DFT results

1. amorphous InGaZnO$_4$ (a-InGaZnO$_4$), Zn atom (bonded to 4 O; 3.66 Å from the defect) at an O vacancy holding one H (charge +1; as H on metal; the missing O was bonded to 3 In and 1 Ga; nearest metals In at 2.2 Å, Ga at 2.3 Å, In at 2.3 Å, In at 2.7 Å and Ga at 3.6 Å): LAK on r2SCAN geometries (remark: such values missed their lab check; a learned potential made the glass) C_Q (e²qQ/h) of ⁶⁷Zn 18.0 MHz